| compound | symmetry | functional | ΔE from this crystal to the lowest-energy alternative found by structure search (both optimized with a machine-learned interatomic potential) [meV per atom] |
|---|---|---|---|
| SrReO4 | Cmcm | a learned potential | -20 |
| Y2CoOs3Si4 | P-4m2 | a learned potential | -5 |
| LiMn2Si2Te6 | R-3 | a learned potential | 29 |
| KNiPtGe2 | F222 | a learned potential | -30 |
| YCo2Si2 | I4/mmm | a learned potential | 80 |